Simulation summary

We ran HSE06 on the (1 1 0) face of Zr2TiNbN4 (space group P4mm, #99) (4.4 Å thick) (remark: doubtful: it includes the strain energy of another functional's geometry) and found that its surface energy is 1.4 J/m2.
We ran PBEsol on the (101) surface of LaGa6 (space group P4/nbm) (7.1 Å film) and found that its surface energy is 1.0 J/m2.
We ran SG4 on the (1 0 1) face of BeCu2I4 (space group I-42m, #121) (10.5 Å thick) (remark: doubtful: it includes the strain energy of another functional's geometry) and found that its surface energy is 0.1 J/m2.
When the (1 0 1) face of Ta5W4Zn (space group P4/mmm, #123) (12.7 Å thick) is calculated with PBEsol, the surface energy is 3.5 J/m2.
We ran HSE06 on the (11-20) face of Be6NiZn (space group R-3m, #166) (9.2 Å thick) (remark: doubtful: it includes the strain energy of another functional's geometry) and found that its surface energy is 1.8 J/m2.
We ran r2SCAN on the (1 0 1) face of Zr6C2N (space group P42/mnm, #136) (9.5 Å thick) and found that its surface energy is 2.4 J/m2.
When the (1 0 0) face of Np2Rh2In (space group P4/mbm, #127) (7.5 Å thick) is calculated with PBEsol, the surface energy is 1.6 J/m2.
When the (001) surface of MoIr2 (space group I41/amd) (17.3 Å film) is calculated with r2SCAN, the surface energy is 3.5 J/m2.
We ran r2SCAN on the (10-10) surface of Ca3Pd2Ga3Ge (space group P-62m) (12.6 Å film) and found that its surface energy is 1.0 J/m2.
We ran HSE06 on the (1 0 0) face of K2SbBr5 (space group C2, #5) (11.8 Å thick) (remark: doubtful: it includes the strain energy of another functional's geometry) and found that its surface energy is 0.1 J/m2.
We ran r2SCAN on the (110) surface of CsKPdH2 (space group I4mm) (9.0 Å film) and found that its surface energy is 0.2 J/m2.
We ran HSE06 on the (1 0 0) face of CsKS (space group P4/nmm, #129) (15.1 Å thick) and found that its surface energy is 0.2 J/m2.